According to r2SCAN meta-GGA, ordered ZrTaSi0.75Ge0.25 in Amm2 has a mean separation ⟨d⟩ between silicon and its 9 closest neighbors of 2.775 Å.